crystal, symmetry, system, functional, remark, surface formation energy [J/m2], experiment
intermetallic NbMo2, "Fmmm, no. 69", "(1 0 0) surface plane, 6.4 Å thick layer", WC, doubtful: it includes the strain energy of another functional's geometry, 3.6, -
monoclinic sodium hydroxide, -, "(0 1 0) surface plane, 5.1 Å thick layer", SCAN, doubtful: it includes the strain energy of another functional's geometry, 0.6, -
CoPd, P-6m2, "(11-20) surface, 8.0 Å film", MEAM (force field), -, 2.1, -
PbSb2O6-type strontium metaantimonate, "P-31m, no. 162", "(10-11) surface plane, 14.0 Å thick layer", MACE-MPA-0 (machine-learned potential), -, 0.9, -
rutile MoO2, P42/mnm, "(001) surface, 5.4 Å film", r²SCAN, doubtful: it includes the strain energy of another functional's geometry, 1.4, -
GaAlAs2, P3m1, "(11-20) surface, 8.0 Å film", r²SCAN, -, 0.7, -
intermetallic TiNi2Al3, "P-3m1, no. 164", "(10-10) surface plane, 7.2 Å thick layer", LDA, doubtful: it includes the strain energy of another functional's geometry, 1.5, -
ordered Hf0.5Zr0.5O2, "P21/m, no. 11", "(0 1 0) surface plane, 5.4 Å thick layer", SevenNet-0 (machine-learned potential), -, 1.5, -
wurtzite AlN, P63mc, "(11-20) surface, 6.3 Å film", MACE-MPA-0 (machine-learned potential), -, 2.1, -
gallium phosphide, -, "(1 1 0) surface plane, 5.8 Å thick layer", GGA-PBEsol, -, 0.9, "surface energy = 1.9 J/m² (zinc-blende, (110) face)"
In2Ga2AlAs5 (indium gallium aluminum arsenide), "Cm, no. 8", "(0 1 0) surface plane, 6.2 Å thick layer", GGA-PBEsol, -, 0.7, -
Ta3CN2, "Amm2, no. 38", "(0 1 0) surface plane, 18.5 Å thick layer", GGA-PBEsol, doubtful: it includes the strain energy of another functional's geometry, 3.4, -